DFT results

* hydroxyl-terminated wurtzite ZnO(0001) with bridging OH at a surface density of 5.6 nm⁻², surface O atom (bonded to 3 Zn, and to In of the adsorbate; 0.1 Å below the adsorbate-free surface's top heavy atom) beside the adsorbed product of the step O-H* + InEt3 → O-InEt2* + C2H6, adsorbed at an areal density of 0.92/nm²: r²SCAN+rVV10 (remark: the slab has an unscreened polarization field; the product may have lower forms) shortest bond length O-Zn 2.04 Å, longest bond length O-Zn 2.17 Å, bond length O-In (to the adsorbate) 2.12 Å